Simulation summary

crystal; symmetry; case; method; remark; result
intermetallic TaPt2Ag; I4/mmm; at the lattice parameters of HfPt2Ag; r²SCAN; -; "lowest optical phonon at the zone centre (negative if imaginary) 94.87 cm⁻¹; resistivity from phonons at 300 K (in the basal plane) 45.96 μΩ cm; resistivity from phonons at 300 K (along c) 46.96 μΩ cm; electron-phonon coupling constant λ 0.244; electrons' mean free path at 300 K 11.12 nm"
Y2FeZnC (yttrium iron zinc carbide); P4/mmm; +2.4% uniaxial strain parallel to [110]; HSE12s; without LO-TO splitting; highest zone-center phonon 703 cm⁻¹